Computed values

Crystal	Space group	Case	Theory	Remark	Result
CH₃ on Al/Rh-terminated RhAl(110) with 5.9 preadsorbed Al(CH₃) per nm²	-	in-plane cell area 1.01 nm²	RPBE//rev-vdW-DF2	the same calculation in rev-vdW-DF2 missed its lab check on clean surfaces; the layer rearranges into a higher form than its reference, and a lower one may exist	binding energy to the surface (negative if bound) -0.41 eV; change in adsorption energy relative to the clean surface (positive = weaker binding) 0.94 eV
Zn substituted at Cu sites of the θ-CuAl₂(001)/TiN(001) coincidence interface, Al-terminated on the θ-CuAl₂ side	-	areal solute density 1/0.72 nm⁻², commensurate 1:4 surface cells, θ = 0°, ε(TiN) = 0.3%, 0.3%	RPBE	not checked against measurements; an idealized interface, with no sites tried inside the TiN	segregation energy at the most stable site, relative to a substitutional site in bulk CuAl₂ (negative = favorable segregation) 0.17 eV
K adatom on freestanding monolayer 1T-SnSe₂	-	-	DFT-HSE06	depends on the cell's size; not checked against measurements	uncharged-defect formation energy (μ_K from bulk bcc K) -1.79 eV
hexagonal MoP	#187	Pd solute, chemical potentials bounded by the elemental phases or spontaneous vacancy formation, competing compounds not considered	DFT-r2SCAN	this method missed its lab check; this route is in doubt	Mo-rich equilibrium activation enthalpy of diffusion via V_Mo, with its most stable site as the zero of energy 5.96 eV; activation energy for Mo-vacancy-mediated diffusion at equilibrium under P-rich conditions, referenced to the most stable site 4.55 eV
first transition state for Si-N bond cleavage in the silicon nitride cluster model Si(OH)₃-NH₂ by H₃PO₄ in water	-	6 further explicit waters, etchant at 1 mol/L, associative path; at this point: Si-O forms	ωB97M-V/SMD//B3LYP-D4	the vibrations don't confirm a saddle	WBI(Si–N_leaving) 0.50; central Si atomic charge (IAO) 1.89 e; partial charge on the leaving nitrogen from intrinsic atomic orbital analysis -0.78 e; WBI(Si–O, forming) 0.17
amorphous indium zinc oxide with an atomic In:Zn ratio of 1:2	-	O atom (bonded to 1 In and 3 Zn; to 2 In and 2 Zn without the defect; 2.64 Å from the defect) at interstitial H (charge -1; as a hydroxyl; nearest metals Zn at 2.2 Å, Zn at 2.4 Å, Zn at 2.5 Å, In at 2.7 Å and In at 2.7 Å)	HSE06 on r2SCAN geometries	such values missed their lab check; a learned potential made the glass; metals trap two of the electrons, and in HSE06 such forms are almost never as stable as charge +1; includes a lasting rearrangement of the glass	NQCC C_Q for ¹⁷O 3.33 MHz
HfZrO4	Pc	Mg on Hf's site next to interstitial H, net spin 1 μB at charge -2 and 0 μB at charge -3	DD-r2SCAN	one charge is never the lowest (negative U); the pair isn't bound at some charges	mass-weighted lattice relaxation ΔQ between the -2 and -3 charge states 5.50 amu^½ Å; ΔR_max between charge states -2 and -3 0.77 angstrom
solid Zn(tmeda)(C4H9)2 (C4H9 has SMILES C[CH-]CC)	-	molecular crystal, space group C2/c, 2 formula units per primitive cell	PBE0-D4//rev-vdW-DF2	the same calculation in rev-vdW-DF2 missed its lab check on differences between like compounds	vibrationless sublimation energy Δ_subE at 0 K 100.5 kJ/mol; Δ_subH at 298 K (approximated by static Δ_subE − 2RT) 95.6 kJ/mol; dispersion component (D4) of the static energy of sublimation 105.7 kJ/mol
amorphous gallium zinc oxide with an atomic Ga:Zn ratio of 1:5	-	O atom (bonded to 4 Zn at 1.91 to 2.04 Å), sample 4, generated by quenching, no defect introduced	HSE06 on r2SCAN geometries	such values missed their lab check; a learned potential made the glass	NQCC C_Q for ¹⁷O -2.89 MHz
near-interfacial C_i defect in an a-Al₂O₃/a-InGaZn₄O₇ stack	-	5.7 Å into the amorphous InGaZn4O7 from interface 2, bonded to 3 O at charge +4, bonded to 1 In + 2 O at charge +2	DFT-HSE06	one site in one model	net spin polarization N↑ − N↓ in charge state +2 0.00 μ_B; shortest bond length of the C atom, to O, charge state +2 1.273 angstrom; IAO atomic charge of C for the defect in charge state +2 0.28 e
hydroxylated β-Ga₂O₃(010) surface with 5.8 terminal and 5.8 bridging OH groups per nm²	-	surface O atom (bonded to 2 Ga, and to Ti of the adsorbate; 1.6 Å below the adsorbate-free surface's top heavy atom) beside the adsorbed product of the step O-H* + Ti(NMe2)4 → O-Ti(NMe2)3* + HNMe2, at a coverage of 0.73/nm²	r2SCAN ΔSCF on r2SCAN+rVV10 geometries	its lab check passed, but had no case like this; the product may have lower forms	O 1s core-level binding energy (CLBE, from the surface's pre-adsorption vacuum level, aligned to one measured peak) 535.03 eV; O 1s chemical shift referenced to the substrate's own O 1s line -0.71 eV; initial-state part of BE(O 1s) − BE(substrate O 1s) -0.49 eV; final-state (screening) contribution to the O 1s binding energy shift from the substrate line -0.22 eV
cubic OsSi	#221	freestanding 0.76-nm-thick (111)-oriented thin film, 9-atomic-layer slab, Si termination on both surfaces, 300 K, current ∥ [12̄1]	PBEsol on rescaled r2SCAN geometries	not checked against measurements	ballistic-limit G/W (chemical potential shift Δμ = -0.2 eV) 8.05 G₀/nm; ballistic-limit G/W (chemical potential shift Δμ = -0.1 eV) 6.84 G₀/nm; ballistic-limit G/W (chemical potential shift Δμ = +0.1 eV) 5.69 G₀/nm; ballistic-limit G/W (chemical potential shift Δμ = +0.2 eV) 4.21 G₀/nm